With r2SCAN+rVV10, we obtain for GaOCl (Pca21) a volume of 19.5 Å³/atom.